First-principles data

r²SCAN-D4//ωB97X-D3(BJ) run on the gas-phase dissociative electron attachment e⁻ + SnCl3(OEt) → SnCl2(OEt) + Cl⁻ (remark: not checked against measurements) finished: thermochemical threshold energy at 0 K = -0.09 eV
r²SCAN+rVV10 run on a bilayer of MoSSe (S-Mo-Se from the bottom) on MoSSe (Se-Mo-S from the bottom) in AbA BcB stacking, sites lettered from the bottom, anions in capitals, doped by two symmetric gates, carriers at 300 K, atoms held fixed (remark: not checked against measurements) finished: share of the carriers on layer 1 from the bottom with 3×10¹³ holes per cm² = 0.47, share of the carriers on layer 2 from the bottom with 3×10¹³ holes per cm² = 0.53, share of the carriers on layer 1 from the bottom with 1×10¹³ holes per cm² = 0.47, share of the carriers on layer 2 from the bottom with 1×10¹³ holes per cm² = 0.53, share of the carriers on layer 1 from the bottom with 0.3×10¹³ holes per cm² = 0.47, share of the carriers on layer 2 from the bottom with 0.3×10¹³ holes per cm² = 0.53